DFT results

Q: What does r²SCAN give for La2GeSi3 (space group Fmmm)?
A: The electrons per atom (filled shells, La 5d) is 2.2, the band centre from the Fermi level (filled shells, La 5d) is -2.55 eV, the electrons per atom (filled shells, La 4f) is 0.2, the band centre from the Fermi level (filled shells, La 4f) is -1.29 eV, the electrons per atom (filled shells, Ge 4s) is 1.3 and the band centre from the Fermi level (filled shells, Ge 4s) is -8.94 eV.

Task: estimate the r²SCAN result for Fe5TiZr4 (space group P4/mmm).
Answer: magnetisation 0.30 T and spin polarisation at Fermi level -35 %

Q: What does r²SCAN+rVV10 give for C8H4O4Sn (space group C2)?
A: The mean Bader basin volume (Sn) is 22.2 Å³, the mean Bader basin volume (H) is 6.7 Å³, the mean Bader basin volume (C) is 9.0 Å³ and the mean Bader basin volume (O) is 15.5 Å³.

Task: estimate the r²SCAN result for In2Nb3Cl9 (space group C2/m).
Answer: band centre from the valence band top (filled shells, Cl 3p) -4.49 eV

Task: estimate the r²SCAN+rVV10 result for TlK5Br6 (space group C2/m).
Answer: energy of formation -1.8 eV per atom

Task: estimate the r²SCAN result for YNb2Ga2 (space group I4/mmm).
Answer: energy of formation -0.4 eV per atom

Q: What does r²SCAN+rVV10 give for ZrPu3K4Te8 (space group R-3m)?
A: The energy of formation is -1.4 eV per atom.

Q: What does r²SCAN give for InFeBa2O5 (space group Cmc21)?
A: The mean spins with what they induce (Fe) is 4.85 μB.